DFT results

formula; space group; case; theory; remark; result; measured
tetragonal ZrO2; -; -; r²SCAN; -; crystal density 6.04 g/cm^3; density 5.94 g/cm³ (tetragonal)
NaZnSnSb; P21; (100) surface; r²SCAN; -; valence band maximum below the vacuum level 4.09 eV; -
Fe2TiSi; No. 225; temperature: 600, doping: 21; r²SCAN; -; "Nv*K* at 600 K for an electron density of 10²¹ cm⁻³ 5.3; n-type PF_best/PF_worst at 600 K and the optimal doping for the best axis 1.0; Fermi surface complexity factor at a hole concentration of 10²¹ cm⁻³ and 600 K 2.8; ratio of the maximum p-type power factor along the best axis to the worst-axis power factor at the same carrier concentration and 600 K 1.0"; -
GeAs; No. 225; -; PBEsol; -; "modulus of rigidity (G) 49 GPa; modulus of elasticity in tension 123 GPa"; -
(111)-oriented LiNiAl2 surface; No. 225; no spin; r²SCAN; -; surface energy 1.40 J/m2; -
Sr2La; No. 129; -; revTPSS; -; average volume per atom 47.1 A^3/atom; -
ScAl14N15; No. 36; -; r²SCAN; -; total magnetic moment per atom 0.00 Bohr magnetons per atom; -
post-perovskite CaPtO3; -; temperature: 300; Boltzmann equation in the hybrid HSE06; -; "HSE06-BTE ⟨κl⟩ at 300 K 26.79 W/mK; κL along the lowest-κL direction (HSE06, 300 K) 11.51 W/mK; lattice thermal conductivity anisotropy κ_max/κ_min at 300 K (HSE06) 4; mean fractional phonon linewidth ⟨Γ/ω⟩ at T = 300 K from HSE06 0.8 %; proportion of lattice thermal conductivity due to interband phonon tunnelling at 300 K (Boltzmann transport, HSE06) 0.74 %"; -
BiInS3; P21/m; -; r2SCAN+rVV10; -; LTC in the direction of easiest heat flow at 300 K from the phonon Boltzmann equation at the r2SCAN level 2.37 W/mK; -
CoS; No. 216; temperature: 300; HSE06; without scattering by spins; "phonon thermal conductivity in the direction of highest conductivity at 300 K from HSE06 Boltzmann transport calculations 87.43 W/mK; isotropic average of κl at 300 K in the absence of isotopic disorder (HSE06 Boltzmann transport calculation) 88.31 W/mK; a-axis lattice thermal conductivity at 300 K (BTE, HSE06) 87.43 W/mK; lattice contribution to the thermal conductivity along b at 300 K (Boltzmann transport, HSE06 hybrid functional) 87.43 W/mK; HSE06 κph(300 K) along the crystallographic c axis from the Peierls–Boltzmann equation 87.43 W/mK"; -
ordered InSe0.5S0.5; No. 160; -; r2SCAN+rVV10; -; total magnetic moment per atom 0.00 Bohr magnetons per atom; -
GdBiFe2O6; Pmc21; -; r²SCAN; -; "crystal density 8.13 g/cm^3; atomisation energy per atom 5.37 eV per atom"; -
CaPr3Zn2; No. 123; -; r²SCAN; -; "crystal density 5.45 g/cm^3; energy relative to the most stable decomposition products 6 meV/atom; N(EF) 0.34 per eV per atom"; -
Na2NbSe3; No. 12; -; G0W0 from r2SCAN; -; "G0W0 onset of fast impact ionisation for electrons 3.1 eV; G0W0 onset of fast hole-initiated impact ionisation 3.0 eV; hot-electron lifetime 15 eV above the conduction band edge (G0W0) 0.54 fs; calculated G0W0 band gap used for the impact ionization rates 0.94 eV"; -
HgAs2; P43212; temperature: 600, bands: hse06, carriers: electrons, doping: 19; r2SCAN's bands fitted to HSE06's (with spin-orbit coupling); -; HSE06+SOC band gap of the bands used 0.91 eV; -
Cd2ZnAlSi2As5Se; No. 1; -; HSEsol; -; calculated VBM–CBM gap 1.98 eV; -
Hf4TiSn3O16; P2; -; r²SCAN; -; energy relative to the most stable decomposition products 39 meV/atom; -
LaCdGaTiO6; No. 7; -; r2SCANh; -; static dielectric constant ε0 37.1; -
TiTaRe2; No. 166; -; PBEsol; -; "modulus of rigidity (G) 125 GPa; modulus of elasticity in tension 326 GPa"; -
(11-23)-oriented BaCa2PN surface; No. 194; -; r²SCAN; perhaps lowered by a distortion; surface energy 0.75 J/m2; -
Nb4VO5; No. 99; -; r2SCAN+U; the magnetic order is undecided; total magnetic moment per atom 0.00 Bohr magnetons per atom; -
LaBiThO2; No. 107; -; HSE06; -; "calculated minimum direct band gap 1.05 eV; crystal density 9.36 g/cm^3; energy relative to the most stable decomposition products 73 meV/atom"; -
Al2CS; I-42d; -; HSE06; -; "calculated minimum direct band gap 2.52 eV; crystal density 2.68 g/cm^3; energy relative to the most stable decomposition products -19 meV/atom"; -
(001)-oriented ordered In2.5Ga0.5Pb2 surface; No. 83; -; r²SCAN; -; surface energy 0.32 J/m2; -